Computed values

alpha-cristobalite SiO2 (101) surface carrying 4.9 × 10¹⁴ single silanols/cm², gain peak (mostly the O-H stretch of OH bonded to Si) in the infrared difference spectrum (after less before, reacting groups only, field normal to the surface, 20 cm-1 line width) of the step O-HfCl3* + iPrOH → O-HfCl2(OiPr)* + HCl (earlier: HfCl4 binds at O-H and loses Cl as HCl), 1.6 nm² cell | r2SCAN+rVV10 (remark: not checked against measurements; the product may have lower forms) | per-cell gain in infrared absorption intensity, given as that of one equally tall line 3.2 km/mol
Si(001)-(2×1) surface terminated with hydrogen except at the reaction site, gain peak (mostly the symmetric Si-H stretch of SiH3 bonded to Ge) in the infrared difference spectrum (after less before, reacting groups only, field normal to the surface, 20 cm-1 line width) of the step Si2H6(g) → SiH3* + SiH3* (at neighbouring atoms of two dimers in one row (bare Ge and bare Ge)), 2.4 nm² cell | r2SCAN+rVV10 (remark: not checked against measurements; the product may have lower forms) | per-cell gain in infrared absorption intensity, given as that of one equally tall line 38 km/mol